DFT results

Task: estimate the G0W0 with spin-orbit coupling result for double perovskite Ba2LuNbO6.
Answer: calculated band gap 4.73 eV

Task: estimate the HSE06 result for ordered AgAu2Ga1.5Al1.5O6 (C2/m) (non-spin-polarized).
Answer: calculated band gap 1.92 eV